With HSE06+D3(BJ), we obtain for Ti2HfS6 (C2/m) (remark: doubtful: it includes the strain energy of another functional's geometry) a formation energy of -1.64 eV per atom.
With PBEsol, we obtain for Mn4SrBaO6 (C2/m) a density of 5.350 g/cm³, a mean distance to the nearest neighbour of 2.120 Å, a lattice constant a of 15.99 Å, a lattice constant b of 3.063 Å, a lattice constant c of 7.051 Å and a β of the conventional cell of 103.6 °.